We ran dielectric-dependent r²SCAN hybrid on r²SCAN geometries on interstitial Ag at the 90° Shockley partial in Si in Fd-3m (Burgers vector 1/6⟨112⟩, line along ⟨110⟩, glide plane (111), core structure: glide set, with the single-period reconstruction, one defect per 15.4 Å of line) (remark: the same calculation in r2SCAN missed its lab check; the clean core has a lower form, which was corrected for) and found that its binding energy to the dislocation in charge state +1 (positive = attractive) is 0.99 eV.
We ran HSE06 on r²SCAN geometries on C on Si's site at the C core of the Frank partial of vacancy type in SiC in P63mc (4H polytype, Burgers vector 1/4[0001], line along ⟨11-20⟩, fault plane (0001), lowest core structure found, one defect per 12.3 Å of line) (remark: the same calculation in r2SCAN missed its lab check in Si) and found that its binding energy to the dislocation in charge state 0 (positive = attractive) is 2.03 eV.